Simulation summary

crystal  symmetry  system  functional  result  expt.
Mg3HgSe4  Cmmm  -  r²SCAN  calculated density 5.691 g cm⁻³; mean nearest-neighbor separation 2.736 Å; lattice constant a 7.821 Å; b-axis lattice constant 11.20 Å; lattice constant c 3.929 Å; mean distance between the selenium site and the 6 closest atoms 2.782 Å  -
AuAs  Cmcm  -  r²SCAN  calculated density 10.45 g cm⁻³; mean nearest-neighbor separation 2.603 Å; lattice constant a 4.793 Å; b-axis lattice constant 7.700 Å; lattice constant c 4.683 Å; mean distance between the arsenic site and the 5 closest atoms 2.647 Å  -
ZnCdSn$_{2}$Sb$_{4}$  I-4  -  r²SCAN  calculated density 5.636 g cm⁻³; mean nearest-neighbor separation 2.723 Å; lattice constant a 6.431 Å; lattice constant c 12.86 Å; mean distance between the zinc site and the 4 closest atoms 2.659 Å  -
TlSbTe2  R3m  -  HSE06  calculated density 7.001 g cm⁻³; mean nearest-neighbor separation 3.137 Å; lattice constant a 4.395 Å; lattice constant c 24.72 Å; mean distance between the antimony site and the 6 closest atoms 3.075 Å  TlSbTe2 (R-3m): density 7.26 g/cm³
InGaNBi  P3m1  -  r²SCAN  calculated density 7.163 g cm⁻³; mean nearest-neighbor separation 2.224 Å; lattice constant a 3.458 Å; lattice constant c 9.125 Å; mean distance between the nitrogen site and the 4 closest atoms 2.104 Å  -
Ag$_{2}$Zn$_{2}$AlGaTe$_{6}$  P1  -  HSE06  calculated density 5.523 g cm⁻³; mean nearest-neighbor separation 2.646 Å; lattice constant a 7.624 Å; b-axis lattice constant 7.626 Å; lattice constant c 7.685 Å; mean nearest-neighbour (NN) distance of gallium for a coordination number of 4 2.655 Å  -
Sc$_{2}$CuGa$_{3}$  P3m1  -  r²SCAN  calculated density 5.841 g cm⁻³; mean nearest-neighbor separation 2.597 Å; lattice constant a 4.216 Å; lattice constant c 6.696 Å; mean distance between the copper site and the 10 closest atoms 2.757 Å  -
Na$_{2}$In$_{2}$S$_{3}$Te  C2  -  GGA-PBEsol  calculated density 3.653 g cm⁻³; mean nearest-neighbor separation 2.573 Å; lattice constant a 12.00 Å; b-axis lattice constant 6.557 Å; lattice constant c 6.769 Å; β (conventional cell) 121.5 degrees  -
BN  F-43m  +3.6% uniaxial strain along [001]  HSE06  calculated density 3.461 g cm⁻³; mean nearest-neighbor separation 1.570 Å; smallest first-neighbour distance of nitrogen 1.570 Å; longest center-to-vertex distance in the N coordination polyhedron 1.570 Å; mean strain normal to the load axis -0.570 %  unstrained BN (c-BN, diamond-like, F-43m): density 3.43 g/cm³
BaMg$_{2}$P$_{2}$  I4/mmm  -  r²SCAN  calculated density 3.413 g cm⁻³; mean nearest-neighbor separation 2.772 Å; lattice constant a 4.238 Å; lattice constant c 13.43 Å; mean distance between the phosphorus site and the 4 closest atoms 2.580 Å  -
SnCl$_{3}$  R-3  -  HSE06+D3  calculated density 2.499 g cm⁻³; mean nearest-neighbor separation 2.304 Å; lattice constant a 6.680 Å; lattice constant c 23.22 Å; mean distance between the tin site and the 3 closest atoms 2.304 Å  -
CdBePH  P3m1  -  r²SCAN  calculated density 4.717 g cm⁻³; mean nearest-neighbor separation 1.857 Å; lattice constant a 3.613 Å; lattice constant c 4.777 Å; mean distance between the cadmium site and the 3 closest atoms 2.241 Å  -
SO3  P6322  -  r²SCAN  calculated density 4.466 g cm⁻³; mean nearest-neighbor separation 1.697 Å; lattice constant a 4.218 Å; lattice constant c 3.863 Å; mean distance between the sulfur site and the 6 closest atoms 1.697 Å  SO3 (phase not stated): density 2.29 g/cm³ (298 K)
Sn$_{2}$Si  P3m1  -  r²SCAN  calculated density 4.933 g cm⁻³; mean nearest-neighbor separation 2.638 Å; lattice constant a 4.378 Å; lattice constant c 10.77 Å; mean distance between the tin site and the 4 closest atoms 2.708 Å  -
Li2AcAlTe2SeS  Cm  -  r²SCAN  calculated density 5.082 g cm⁻³; mean nearest-neighbor separation 2.558 Å; lattice constant a 8.121 Å; b-axis lattice constant 10.66 Å; lattice constant c 6.271 Å; β (conventional cell) 130.2 degrees  -
NiPtCu$_{8}$  P4/m  -  r²SCAN  calculated density 10.75 g cm⁻³; mean nearest-neighbor separation 2.502 Å; lattice constant a 5.690 Å; lattice constant c 3.635 Å; mean nearest-neighbour (NN) distance of platinum for a coordination number of 12 2.593 Å; mean nearest-neighbour (NN) distance of nickel for a coordination number of 12 2.518 Å  -
YSc$_{2}$Ga$_{2}$N$_{5}$  I4/mmm  -  r²SCAN  calculated density 5.591 g cm⁻³; mean nearest-neighbor separation 2.139 Å; lattice constant a 3.215 Å; lattice constant c 22.32 Å; mean distance between the gallium site and the 6 closest atoms 2.255 Å  -
WTaSi$_{2}$C$_{4}$  P3m1  -  r²SCAN  calculated density 8.232 g cm⁻³; mean nearest-neighbor separation 1.952 Å; lattice constant a 3.143 Å; lattice constant c 11.06 Å; mean distance between the tantalum site and the 4 closest atoms 2.068 Å  -
K2ZnSnBi2  P3m1  -  GGA-PBEsol  calculated density 5.028 g cm⁻³; mean nearest-neighbor separation 3.073 Å; lattice constant a 4.588 Å; lattice constant c 12.32 Å; mean distance between the zinc site and the 3 closest atoms 2.658 Å  -
Pb$_{2}$Si$_{3}$  R-3m  -  r²SCAN  calculated density 5.981 g cm⁻³; mean nearest-neighbor separation 2.525 Å; lattice constant a 4.276 Å; lattice constant c 52.45 Å; mean distance between the lead site and the 4 closest atoms 2.691 Å  -
Ga$_{2}$CO  P-4m2  -  r²SCAN  calculated density 5.721 g cm⁻³; mean nearest-neighbor separation 1.971 Å; lattice constant a 3.346 Å; lattice constant c 4.341 Å; mean distance between the gallium site and the 4 closest atoms 1.996 Å  -
Mg$_{4}$ZnHgO$_{6}$  C2/m  -  HSE06  calculated density 6.167 g cm⁻³; mean nearest-neighbor separation 2.063 Å; lattice constant a 5.321 Å; b-axis lattice constant 9.285 Å; lattice constant c 5.313 Å; β (conventional cell) 109.6 degrees  -
BaSr$_{5}$Se$_{2}$Te$_{4}$  C2/m  -  r²SCAN  calculated density 4.734 g cm⁻³; mean nearest-neighbor separation 3.261 Å; lattice constant a 8.111 Å; b-axis lattice constant 14.08 Å; lattice constant c 8.109 Å; β (conventional cell) 109.6 degrees  -
Ag$_{2}$CuAsO$_{4}$  I-4  -  r²SCAN  calculated density 6.199 g cm⁻³; mean nearest-neighbor separation 1.918 Å; lattice constant a 5.054 Å; lattice constant c 8.772 Å; mean distance between the oxygen site and the 4 closest atoms 2.128 Å  -